Simulation summary

Compound & Space group & Method & Result \\
\hline
La5Ga4Al & P4/mmm & r2SCAN & 5d orbital population per La atom (occupied states) 2.2; lanthanum 5d band centre (filled states only, Fermi level at zero) -1.88 eV; 4f orbital population per La atom (occupied states) 0.2; lanthanum 4f band centre (filled states only, Fermi level at zero) -0.98 eV; 4s orbital population per Ga atom (occupied states) 1.2; gallium 4s band centre (filled states only, Fermi level at zero) -5.86 eV \\
AgInZr6 & Pm-3 & r2SCAN & DOS at EF 0.94 per eV per atom \\
C11H13NO3 & P21 & HSE06 & calculated electronic band gap 3.9 eV \\
BIrMgPd2 & P4/mmm & r2SCAN & worst-axis resistivity scaling figure of merit ρ0 × λ 94.0 ×10⁻¹⁶ Ω m² \\
B2Ir3Nd & P6/mmm & r2SCAN & absorption cross section per particle volume (C_abs/V) for a small sphere immersed in water, 400 to 700 nm 13 μm²/μm³; absorption cross section per particle volume (C_abs/V) for a small sphere immersed in water, 700 to 1350 nm 4.8 μm²/μm³ \\
IrLa2Zn2 & C2/m & r2SCAN & average Bader volume of La 24.5 Å3; average Bader volume of Ir 26.5 Å3; average Bader volume of Zn 21.7 Å3 \\
LiNd5S8 & I-4 & r2SCAN & valence-band hole effective mass within the ab plane 0.82 m_0; c-axis hole effective mass 3.6 m_0 \\
Nb2NiS4Se & Cmcm & r2SCAN+rVV10 & ⟨q_Bader⟩(Ni) 0.20 e; ⟨q_Bader⟩(Nb) 1.87 e; ⟨q_Bader⟩(Se) -0.58 e; ⟨q_Bader⟩(S) -0.84 e \\
CsSSeU & R3m & r2SCAN+rVV10 & magnetic moment on the uranium atom 2.57 Bohr magnetons; magnetic moment on the selenium atom -0.04 Bohr magnetons \\
C12H12N4O2S & P-1 & r2SCAN+rVV10 & CBM effective mass 3.30 m_0 \\
Cu2S3Y & C2/m & r2SCAN & average Bader volume of Y 14.7 Å3; average Bader volume of Cu 12.6 Å3; average Bader volume of S 24.7 Å3 \\
TlTmCdCl6 & P-31c & r2SCAN+rVV10 & in-plane electron effective mass m*ab 0.60 m_0; electron effective mass along the c axis 1.5 m_0 \\
Gd2CCl & R-3m & r2SCAN & Vzz(Gd) 9.81 ×10²¹ V/m²; ηQ(Gd) 0.00; unsigned quadrupole coupling constant (QCC) of Gd 301 MHz; highest-frequency Gd NQR line 151 MHz; Vzz(C) 0.55 ×10²¹ V/m²; ηQ(C) 0.00 \\
Cu2S2Se2SiZn & Fmm2 & r2SCAN + SOC & SOC-induced valence-band spin splitting 2 meV; spin-splitting parameter α of the valence band 0.07 eV Å; energy separation of the spin-split conduction bands 2 meV; spin-splitting coefficient α for conduction electrons 0.22 eV Å \\
Ba2O3Zn & C2/c & r2SCAN & energy above the convex hull 48 meV per atom; cohesive energy Ec 4.75 eV atom⁻¹; ρ_calc 5.84 g/cm³ \\
AlB6Ti2 & P6/mmm & r2SCAN & absorption cross section per particle volume (C_abs/V) for a small sphere immersed in water, 400 to 700 nm 14 μm²/μm³; absorption cross section per particle volume (C_abs/V) for a small sphere immersed in water, 700 to 1350 nm 4.8 μm²/μm³ \\
Mg16AgAl12 & Cm & r2SCAN & volume 19 Å3/atom \\
Al2Br6OSn & P21/c & r2SCAN+rVV10 & 2p orbital population per O atom (occupied states) 5.2; normalized first moment of the occupied O 2p projected density of states about the VBM -4.46 eV; 4p orbital population per Br atom (occupied states) 5.3; normalized first moment of the occupied Br 4p projected density of states about the VBM -1.63 eV \\
AlNbZn & Imma & r2SCAN & plasma frequency 2.25 eV; RMS Fermi velocity 5.13 ×10⁵ m/s; ρ0λ product 52.0 ×10⁻¹⁶ Ω m²; lowest plasma frequency ωp 2.10 eV; highest plasma frequency ωp in any direction 2.35 eV; ρλ product along the best axis 48.1 ×10⁻¹⁶ Ω m² \\
La2CuBi4 & P-4m2 & r2SCAN+rVV10 & absorption cross section per particle volume (C_abs/V) for a small sphere immersed in water, 400 to 700 nm 16 μm²/μm³; absorption cross section per particle volume (C_abs/V) for a small sphere immersed in water, 700 to 1350 nm 7.9 μm²/μm³ \\
HMgPSr & R-3m & r2SCAN & minimum Sr–H interatomic distance 2.52 Å; minimum Mg–P interatomic distance 2.58 Å \\
Cr2CoB2 & P4/mbm & r2SCAN & logarithmic derivative of the magnetic moment with respect to volume 1.37; incompressibility K 252 GPa \\
BiSb2Y3 & P-3m1 & r2SCAN+rVV10 & unscreened Drude ħω_p 2.24 eV; lowest plasmon excitation energy 14.94 eV; solar energy absorption of an opaque layer 60 %; light transmittance τv of a 10 nm layer 33 %; hyperbolic bandwidth 0.00 eV; mean imaginary part of the interband dielectric function from 800 to 2500 nm 8.4 \\
C4H10TeS2Br4 & P1 & r2SCAN+rVV10 shifted to the HSE06 gap & absorption threshold for vertical transitions at α = 1 μm⁻¹ 2.99 eV; calculated offset of the absorption onset above the band gap 0.06 eV; absorption threshold for vertical transitions at α = 10 μm⁻¹ 3.03 eV; linear absorption coefficient (direct transitions, 589 nm) 0.00 per μm; ideal PCE at 0.5 μm absorber thickness (direct transitions only) 4.6 % \\
As3Co6MgP & P-6m2 & r2SCAN & Co 3d partial density of states at the Fermi level per eV per Co atom 0.44; As 4s partial density of states at the Fermi level per eV per As atom 0.020; As 4p partial density of states at the Fermi level per eV per As atom 0.15; P 3p partial density of states at the Fermi level per eV per P atom 0.097 \\
Ni5Zr & P6/mmm & r2SCAN & imaginary part of the interband dielectric function at 3 eV 15; imaginary part of the interband dielectric function at 5 eV 8.5 \\
BaLaPd4Sn2 & P-6m2 & r2SCAN & elastic constant C11 129 GPa; elastic constant C12 59.9 GPa; elastic constant C13 41.4 GPa; elastic constant C33 78.0 GPa; elastic constant C44 18.8 GPa \\
C6H8MnN2O4S & Cmcm & r2SCAN+rVV10 & ⟨q_Bader⟩(N) -1.24 e; ⟨q_Bader⟩(H) 0.25 e; ⟨q_Bader⟩(Mn) 1.55 e; ⟨q_Bader⟩(C) 0.10 e; ⟨q_Bader⟩(O) -1.43 e; ⟨q_Bader⟩(S) 4.06 e \\
As3Co3H2NaO12 & C2/c & r2SCAN+U & ⟨q_Bader⟩(Na) 0.89 e; ⟨q_Bader⟩(Co) 1.48 e; ⟨q_Bader⟩(H) 0.66 e; ⟨q_Bader⟩(As) 2.84 e; ⟨q_Bader⟩(O) -1.26 e \\
AmCeO6Ra2 & Fm-3m & r2SCAN & energy separation to the next valence band of the same spin 0.04 eV \\
CsF6GaZn & Imma & r2SCAN shifted to the HSE06 gap & absorption threshold for vertical transitions at α = 1 μm⁻¹ 7.98 eV; calculated offset of the absorption onset above the band gap 1.48 eV; absorption threshold for vertical transitions at α = 10 μm⁻¹ 8.71 eV; linear absorption coefficient (direct transitions, 589 nm) 0.00 per μm; ideal PCE at 0.5 μm absorber thickness (direct transitions only) 0.0 % \\
Ag4La5 & C2/m & r2SCAN & ΔHf -0.2 eV atom⁻¹ \\